Calculated properties

Task: estimate the TM result for the (010) face of monoclinic BrHIn in #12 (13.1 Å film).
Answer: valence band maximum below the vacuum level 5.38 eV

Task: estimate the HISS result for the (112̄0) face of rhombohedral ordered Cd₀.₂₅Zn₀.₇₅Se₀.₅Te₀.₅ in #160 (8.4 Å film).
Answer: valence band maximum below the vacuum level 6.28 eV

Task: estimate the LDA result for the (010) face of orthorhombic ordered Ge₀.₇₅Si₀.₂₅ in #25 (19.5 Å film, hydrogen-capped).
Answer: valence band maximum below the vacuum level 3.73 eV

Q: What does PBEsol give for the (100) face of tetragonal CsF₅Pb₂ in #139 (4.7 Å film) (remark: doubtful: the cells may differ in a second way, such as a distortion that only some of them made, so their differences needn't come from the stated change)?
A: The valence band maximum below the vacuum level is 5.92 eV.

Q: What does HSE06+D3(BJ) give for a two-dimensional structure of rhombohedral HfPtSe₆Sn in #146 (2 layers)?
A: The valence band maximum below the vacuum level is 6.23 eV.

Q: What does PBEsol give for the (001) face of orthorhombic Bi₂SSe₂ in #62 (11.2 Å film)?
A: The valence band maximum below the vacuum level is 5.40 eV.

Task: estimate the r2SCAN+D3(BJ) result for a sheet of TiSn3S2Se6 in Cm (2 layers) (remark: doubtful).
Answer: valence band maximum below the vacuum level 6.22 eV

Task: estimate the r²SCAN result for a two-dimensional structure of monoclinic PtSe₆Sn₂ in #12 (1 layer).
Answer: valence band maximum below the vacuum level 5.94 eV

Task: estimate the r2SCAN+rVV10 result for the (101̄0) face of trigonal FeKMo₂O₈ in #164 (14.8 Å film).
Answer: valence band maximum below the vacuum level 5.90 eV

Q: What does r2SCAN+D3(BJ)-ATM give for the (010) surface of In3Ga2P4Sb in Cm (8.2 Å film)?
A: The valence band maximum below the vacuum level is 5.36 eV.

Q: What does r²SCAN give for a (110) film of BaPdS2 (about 11 Å thick, with Pb for the outermost Ba)?
A: The valence band maximum below the vacuum level is 4.74 eV.

Q: What does TPSS give for a two-dimensional structure of monoclinic ordered Sb₂S₁.₅Te₁.₅ in #10 (3 layers)?
A: The valence band maximum below the vacuum level is 4.87 eV.